surface reaction SiCl3CH2CHCH2_ads → SiCl2CH2CHCH2_ads + Cl_ads on CoSi2(110), Co/Si termination by rev-vdW-DF2 → dTS(Si-Cl), breaking bond 2.30 Å, transition-state imaginary-mode wavenumber with immobile slab atoms, sign dropped 73 cm^-1, net Bader charge of the adsorbate at the transition state -1.41 e, zero-point energy contribution to the forward activation barrier -0.02 eV
the reaction SiH2Cl* → SiH2* + Cl* on Si/Ti-terminated Ti5Si3(0001) by rev-vdW-DF2 (remark: the program warned about an electronic state; the barrier may be too low, as DFT didn't follow the whole path) → dTS(Si-Cl), breaking bond 2.87 Å, transition-state imaginary-mode wavenumber with immobile slab atoms, sign dropped 82 cm^-1, net Bader charge of the adsorbate at the transition state -1.15 e, zero-point energy contribution to the forward activation barrier -0.01 eV
SiH3Cl(ads) → SiH3(ads) + Cl(ads) on Si-terminated RhSi(011), MnP structure with axes b < a < c, at an F precoverage of 10.1 nm⁻², 1.58 nm² surface supercell by rev-vdW-DF2 (remark: the layer has a lower arrangement that the search missed; the barrier may be too high, as the path starts above the reactants' lowest state; the surface itself rearranges; counts from the reactant's rearranged layer; the top may be too high, as its layer is in a higher form than the reactant's; may include a further rebuilding of the surface; a lower path, on which other bonds change too, may exist; DFT didn't follow the whole path) → dTS(Si-Cl), breaking bond 2.54 Å, transition-state imaginary-mode wavenumber with immobile slab atoms, sign dropped 273 cm^-1, net Bader charge of the adsorbate at the transition state -0.02 e, zero-point energy contribution to the forward activation barrier -0.05 eV
SiHCl3* → SiHCl2* + Cl* step on a CoSi(100) slab with Co/Si termination and 2.6 acac per nm² already adsorbed, 1.56 nm² cell, acac: acetylacetonate by rev-vdW-DF2 (remark: a lower path may have been missed; DFT didn't follow the whole path) → dTS(Si-Cl), breaking bond 2.35 Å, transition-state imaginary-mode wavenumber with immobile slab atoms, sign dropped 82 cm^-1, net Bader charge of the adsorbate at the transition state -0.66 e, zero-point energy contribution to the forward activation barrier -0.02 eV
Si2Cl6* dissociation into SiCl2SiCl3* and Cl* on Si-terminated Mo3Si(110) with 14.8 preadsorbed F atoms per nm², 1.35 nm² surface supercell by rev-vdW-DF2 (remark: the layer has a lower arrangement that the search missed; the surface itself rearranges; counts from the reactant's rearranged layer; the top may be too high, as its layer is in a higher form than the reactant's; may include a further rebuilding of the surface; a lower path may have been missed) → dTS(Si-Cl), breaking bond 2.59 Å, transition-state imaginary-mode wavenumber with immobile slab atoms, sign dropped 75 cm^-1, net Bader charge of the adsorbate at the transition state -0.15 e, zero-point energy contribution to the forward activation barrier -0.02 eV